Simulation summary

the gas-phase dissociative ionization e⁻ + MoEtCl3 → MoCl3 + C2H5⁺ + 2 e⁻
functional: PBE0-D3(BJ)//ωB97X-D3(BJ)
remark: not checked against measurements
thermochemical threshold energy at 0 K: 10.33 eV

the gas-phase dissociative ionization e⁻ + Ge(OEt)4 → Ge(OEt)3⁺ + OEt + 2 e⁻
functional: PBE0-D3(BJ)//ωB97X-D3(BJ)
remark: not checked against measurements; a structure keeps a stray imaginary mode
thermochemical threshold energy at 0 K: 10.42 eV

gas-phase dissociative electron attachment e⁻ + HfCpBr → HfBr⁻ + Cp
functional: ωB97M-V//ωB97X-D3(BJ)
remark: not checked against measurements; a ground state's spin is unsure; spin-contaminated
thermochemical threshold energy at 0 K: 4.13 eV

gas-phase dissociative electron attachment e⁻ + GaMe2(StBu) → GaMe2⁻ + StBu
functional: PBE0-D3(BJ)//ωB97X-D3(BJ)
remark: not checked against measurements
thermochemical threshold energy at 0 K: 2.67 eV

the gas-phase dissociative electron attachment e⁻ + MnBr(CO)3 → MnBr(CO)2⁻ + CO
functional: r²SCAN-D4//ωB97X-D3(BJ)
remark: not checked against measurements; the double hybrid and the other functionals disagree; a ground state's spin is unsure
thermochemical threshold energy at 0 K: -0.44 eV

gas-phase dissociative electron attachment e⁻ + Hhfac → CF3CCHC(O)CF3⁻ + OH, parent molecule: hexafluoroacetylacetone (enol)
functional: r²SCAN-D4//ωB97X-D3(BJ)
remark: not checked against measurements
thermochemical threshold energy at 0 K: 2.21 eV

the gas-phase dissociative electron attachment e⁻ + GaFCl → GaF + Cl⁻
functional: ωB97M-V//ωB97X-D3(BJ)
remark: not checked against measurements
thermochemical threshold energy at 0 K: -1.79 eV

Te⁺ + S + 2e⁻ channel of gas-phase TeS electron ionization
functional: PBE0-D3(BJ)//ωB97X-D3(BJ)
remark: not checked against measurements
thermochemical threshold energy at 0 K: 12.40 eV

gas-phase dissociative ionization e⁻ + TaCl2(OMe) → TaCl(OMe) + Cl⁺ + 2 e⁻
functional: PBE0-D3(BJ)//ωB97X-D3(BJ)
remark: not checked against measurements; a ground state's spin is unsure
thermochemical threshold energy at 0 K: 17.72 eV

gas-phase ion-pair formation e⁻ + SiF3(dmae) → SiF2(dmae)⁺ + F⁻ + e⁻, dmae: 2-dimethylaminoethoxo
functional: PBE0-D3(BJ)//ωB97X-D3(BJ)
remark: not checked against measurements
thermochemical threshold energy at 0 K: 8.23 eV

the gas-phase dissociative ionization e⁻ + CHF3 → CHF2 + F⁺ + 2 e⁻
functional: PBE0-D3(BJ)//ωB97X-D3(BJ)
thermochemical threshold energy at 0 K: 22.71 eV

gas-phase dissociative ionization e⁻ + ZrMeCl3 → ZrMeCl2 + Cl⁺ + 2 e⁻
functional: CCSD(T)//ωB97X-D3(BJ)
remark: not checked against measurements
thermochemical threshold energy at 0 K: 18.02 eV

gas-phase dissociative electron attachment e⁻ + HfF3(NMe2) → HfF3⁻ + NMe2
functional: r²SCAN-D4//ωB97X-D3(BJ)
remark: not checked against measurements
thermochemical threshold energy at 0 K: 2.88 eV

the gas-phase dissociative electron attachment e⁻ + BMe(OMe) → B(OMe) + CH3⁻
functional: B2GP-PLYP-D3(BJ)//ωB97X-D3(BJ)
remark: not checked against measurements
thermochemical threshold energy at 0 K: 2.44 eV

gas-phase dissociative ionization e⁻ + YCl3(SMe2) → YCl3 + Me2S⁺ + 2 e⁻
functional: PBE0-D3(BJ)//ωB97X-D3(BJ)
remark: not checked against measurements
thermochemical threshold energy at 0 K: 9.74 eV

process TaHCl4(g) + e⁻ → TaHCl3(g) + Cl⁺(g) + 2e⁻
functional: CCSD(T)//ωB97X-D3(BJ)
remark: not checked against measurements
thermochemical threshold energy at 0 K: 16.85 eV

gas-phase ion-pair formation e⁻ + Hf(SiMe3)Cl3 → Hf(SiMe3)Cl2⁺ (rearranged) + Cl⁻ + e⁻
functional: ωB97M-V//ωB97X-D3(BJ)
remark: not checked against measurements
thermochemical threshold energy at 0 K: 8.02 eV

gas-phase dissociative ionization e⁻ + Ir(CO)(PMe3) → Ir(PMe3)⁺ + CO + 2 e⁻
functional: ωB97M-V//ωB97X-D3(BJ)
remark: not checked against measurements
thermochemical threshold energy at 0 K: 8.78 eV

gas-phase ion-pair formation e⁻ + Nb(NtBu)(OH)2 → Nb(NtBu)(OH)⁺ + OH⁻ + e⁻
functional: r²SCAN-D4//ωB97X-D3(BJ)
remark: not checked against measurements
thermochemical threshold energy at 0 K: 9.88 eV

the gas-phase dissociative ionization e⁻ + TiMe4 → TiMe3 + CH3⁺ + 2 e⁻
functional: r²SCAN-D4//ωB97X-D3(BJ)
remark: not checked against measurements
thermochemical threshold energy at 0 K: 12.83 eV

process ClO3F(g) + e⁻ → ClO2F(g) + O⁺(g) + 2e⁻
functional: B2GP-PLYP-D3(BJ)//ωB97X-D3(BJ)
remark: not checked against measurements
thermochemical threshold energy at 0 K: 15.64 eV

dissociative electron attachment to gas-phase IrHCl3 yielding IrCl3⁻ + H
functional: PBE0-D3(BJ)//ωB97X-D3(BJ)
remark: not checked against measurements; a ground state's spin is unsure
thermochemical threshold energy at 0 K: -0.68 eV

gas-phase dipolar dissociation e⁻ + Nb(OH) → Nb⁺ + OH⁻ + e⁻
functional: r²SCAN-D4//ωB97X-D3(BJ)
remark: not checked against measurements; an atom's spin-orbit lowering may be too small
thermochemical threshold energy at 0 K: 10.10 eV

gas-phase dissociative attachment (e + Al(SiCl3)Cl2 → SiCl3 + AlCl2⁻)
functional: ωB97M-V//ωB97X-D3(BJ)
remark: not checked against measurements
thermochemical threshold energy at 0 K: 0.63 eV